Simulation summary

Within HSE06 on r2SCAN geometries, an O atom (bonded to 1 In, 1 Ga and 1 Zn; 3.80 Å from the defect) at an O vacancy holding two H (charge 0; as two H on metals; the missing O was bonded to 2 In and 1 Zn; nearest metals In at 2.0 Å, In at 2.1 Å, Zn at 2.2 Å, Ga at 2.9 Å and Zn at 3.3 Å) in a-InGaZnO4 (cooling rate 3 K/ps) (remark: such values missed their lab check; a learned potential made the glass) is found to have a ¹⁷O QCC (C_Q) of 4.76 MHz.